PrMn2Si2 in I4/mmm by r2SCAN meta-GGA (remark: 4f moments left out) → site magnetic moment (max.) 3.46 Bohr magnetons, μ_0M_s 0.00 T, magnitude of the spin polarization at the Fermi level 0.00 %, energy of the lowest non-ferromagnetic order relative to the ferromagnetic state -89 meV per magnetic atom
Cu2AlS3 in Cc by r2SCAN meta-GGA (remark: without scattering by electrons; metallic, and in good metals electrons carry most of the heat; the lattice part leaves out scattering by electrons, so may be too high) → κph,a (300 K, r2SCAN BTE) 11.21 W/(m K), b-axis κl at room temperature obtained by solving the BTE with the r²SCAN functional 10.04 W/(m K), c-axis lattice thermal conductivity at room temperature from the Boltzmann transport equation with r2SCAN 11.79 W/(m K), direction-averaged phonon thermal conductivity of the isotopically pure crystal at room temperature from the Boltzmann transport equation with r2SCAN 10.97 W/(m K), largest eigenvalue of κ_lat (r2SCAN, phonon BTE, T = 300 K) 11.96 W/(m K)
Er2Be2SiO7 in P-421m, (301) surface by r2SCAN meta-GGA → surface energy σ 1.62 J m⁻²
Zn2NiSeO6 in R3, temperature: 300, grain: 20 by Boltzmann equation in the hybrid HSE06 (remark: without scattering by spins) → average lattice thermal conductivity at room temperature from the Boltzmann transport equation (HSE06) 4.92 W/(m K), lowest directional lattice thermal conductivity at room temperature from the Boltzmann transport equation with HSE06 3.54 W/(m K), max-to-min anisotropy ratio of the phonon thermal conductivity at room temperature from HSE06 BTE calculations 1.58, average lattice thermal conductivity at room temperature for a grain size of 20 nm (HSE06) 2.3 W/(m K)
SrZnB2O5 in C2 by PBE0 → V/N 12.0 Å³/atom
HfNbN in P4/nmm by r²SCAN, for the best-conducting or the mean polarisation (remark: above a zero of ε1 at 2.48 eV that is too damped to count) → energy of the lowest-lying plasmon mode for the most conducting or the mean polarization 15.47 eV
Tb2Ti2O5S2 in I4/mmm by an optimally tuned hybrid (PBE-based) (remark: 4f levels left out) → calculated difference between the minimum direct gap and the fundamental gap with the optimally tuned hybrid functional 0.00 eV, tuned SR EXX fraction 30.5 %, spatial spread of the Wannier orbital on which the hybrid functional is tuned 2.27 Å²
TiW8(301) surface in I4/mmm by r2SCAN meta-GGA → WF 4.82 eV
YCo3B2 in P6/mmm by r2SCAN meta-GGA → TD-DFT optical penetration depth δp at λ = 30.4 nm 15.1 nm, TD-DFT optical penetration depth δp at λ = 58.4 nm 9.2 nm, TDDFT reflectance at 30.4 nm 2.36 %, TDDFT reflectance at 58.4 nm 10.2 %
Ni7Ge4 in Imm2 by r²SCAN, harmonic → max. phonon frequency at q = 0 (r2SCAN, without NAC) 332 1/cm, r2SCAN most negative phonon frequency (0 if no imaginary modes) -15 1/cm, r2SCAN wavenumber of the lowest Γ-point optical phonon (negative when imaginary) 72 1/cm, r²SCAN maximum phonon frequency ω_max 340 1/cm, r2SCAN minimum phonon frequency ω_min over cell-doubling modes (< 0 if imaginary) 22 1/cm
V3Te4 in C2/m by r²SCAN+rVV10 → mean absorption cross section per unit volume of a small sphere in water at wavelengths from 400 to 700 nm 11.2 μm² per μm³
SrAs2S4 in P1 by r2SCAN meta-GGA → V/N 26.3 Å³/atom
MgHgSn2P4 in I-4, temperature: 300, mass of: Mg, mass: 200.6 by Boltzmann equation in r²SCAN+rVV10, with Mg's mass set to 200.6 → coherence fraction κC/(κP + κC) at room temperature from r2SCAN BTE calculations with one element's mass modified 1.03 %, relative weight of four-phonon processes in the scattering of heat-conducting phonons at room temperature after changing the mass of one atomic species (r2SCAN Boltzmann transport) 22.8 %, mean free path above which phonons carry half of the heat at room temperature (Boltzmann transport equation, r²SCAN, altered mass for one element) 156.7 nm, κph,a (300 K, r2SCAN BTE, modified mass for one atomic species) 4.88 W/(m K), b-axis lattice thermal conductivity at room temperature (BTE, r2SCAN) with the atomic mass of one element changed 4.88 W/(m K), κL along c at room temperature (r2SCAN BTE, mass of one atomic species changed) 4.76 W/(m K)
KTb2CuSe4 in Cmcm, (001) surface by r2SCAN meta-GGA → surface energy σ 0.46 J m⁻²
Sn3Se4 in Pbam, temperature: 300 by r²SCAN+rVV10 (remark: without scattering by electrons) → direction-averaged phonon thermal conductivity of the isotopically pure crystal at room temperature from the Boltzmann transport equation with r2SCAN 1.11 W/(m K), κph,a (300 K, r2SCAN BTE) 0.78 W/(m K), b-axis κl at room temperature obtained by solving the BTE with the r²SCAN functional 0.72 W/(m K)
Li2TiV2O6 in C2/m by r²SCANh → site magnetic moment (max.) 1.46 Bohr magnetons, μ_0M_s 0.00 T, energy of the lowest non-ferromagnetic order relative to the ferromagnetic state -45 meV per magnetic atom
MgAuInSe3 in Cm, start: HSE06 by G₀W₀@HSE06 with spin-orbit coupling → calculated band gap Eg 0.99 eV
Cs2Ti5O11 in C2/m by r²SCANh (remark: without LO-TO splitting) → highest Γ-point phonon frequency 972 1/cm
Pr4SiSe3 in I4/mmm by r2SCAN meta-GGA (remark: 4f moments left out) → magnetization M 0.00 Bohr magnetons per atom
Sr2Pd2Ge in Fdd2 by r2SCAN meta-GGA → magnetization M 0.00 Bohr magnetons per atom
ordered Mg0.25Cd0.25Zn0.5S in I-42m, temperature: 300 by HSE06 hybrid DFT → κL along the highest-κL direction (BTE, HSE06, 300 K) 11.91 W/(m K), direction-averaged LTC in the isotopically pure limit at room temperature (phonon BTE at the HSE06 level) 12.18 W/(m K), four-phonon scattering fraction for heat-carrying phonons at room temperature (BTE, HSE06) 11.9 %, thermal-conductivity-weighted median phonon mean free path at room temperature from HSE06 BTE calculations 232.8 nm, κph(300 K) along a from HSE06 Boltzmann transport calculations 11.91 W/(m K), lattice contribution to the thermal conductivity along b at room temperature (Boltzmann transport, HSE06 hybrid functional) 11.91 W/(m K)
LaNi4In6 in I-42m by r2SCAN meta-GGA → r2SCAN resistivity of a square wire of width 8 nm at room temperature, including any spin-orbit correction 85.0 uOhm cm, Drude relaxation time at room temperature (r2SCAN, with any spin-orbit correction) 18.1 fs, Ziman resistivity ρe-ph at T = 77 K (r²SCAN plus SOC correction, if any) 10.59 uOhm cm, plasma energy ħω_p calculated with r2SCAN, including any SOC shift 2.21 eV, r2SCAN phonon-limited temperature coefficient of resistivity α at room temperature with any correction for spin-orbit coupling 0.351 % per K, resistivity anisotropy ρ_max/ρ_min 1.41
CdSnAsP in I212121 by HSE06 hybrid DFT → calculated band gap Eg 0.68 eV
CaPbTi2O6 in Amm2 by G0W0 with spin-orbit coupling → calculated band gap Eg 4.28 eV
LuMoO4 in C2/c by r²SCAN0 → magnetization M 0.00 Bohr magnetons per atom
vacancy-ordered double perovskite Rb2PtCl6 by HSE06 hybrid DFT → magnetization M 0.00 Bohr magnetons per atom
CdAlBiTe in R3m by r²SCAN+rVV10 → V/N 34.1 Å³/atom
Y4Pt3Ga in Pmm2 by r2SCAN meta-GGA → E_f -1.20 eV atom⁻¹
Ca3MgAl8 in R3m by anisotropic Eliashberg theory in r²SCAN → Tc (anisotropic Eliashberg, r2SCAN, any SOC correction included) 0.7 K
Zr5AlSb3 in P63/mcm by r2SCAN meta-GGA → bulk modulus 118 GPa
La2Mg2Al15(01-11) surface in R-3m by r2SCAN meta-GGA → surface energy σ 0.93 J m⁻²
Rb2Al2Sb2O7 in P-3m1 by BSE on r²SCAN → X-ray linear dichroism (XLD) at the oxygen K edge 2.01 Mb, energy of the first O K-edge peak below the conduction band minimum (BSE) 1.9 eV